Compound; Space group; Case; Functional; Remark; Activation energy for Sc-vacancy-mediated diffusion at equilibrium under Sc-rich conditions, referenced to the most stable site [eV]; Equilibrium activation energy for diffusion by the Sc vacancy mechanism, relative to its most stable site (Al-rich limit) [eV]
ScAl; Pm-3m; Sn dissolved, rich limits set by the pure elements or spontaneous vacancies, ignoring other compounds; RPBE on r2SCAN geometries; "the same calculation in r2SCAN missed its lab check; may not be converged with the cell's size; this route is in doubt"; 3.97; 1.37